Simulation summary

formula & space group & system & functional & lattice strain perpendicular to the (0001) planes [%] \\
\hline
AlBN2 & P3m1, trigonal & +1% (0001) biaxial strain & r2SCAN & -0.349 \\
BaSrF2 & R-3m, rhombohedral & +3% (0001) biaxial strain & r2SCAN & -2.038 \\
Cd3ZnS3Te & P3m1 & +3% biaxial strain in the (0001) plane & r2SCAN & -2.389 \\
SiP & P-3m1, trigonal & +1% (0001) biaxial strain & r²SCAN+D3(BJ) & -0.909 \\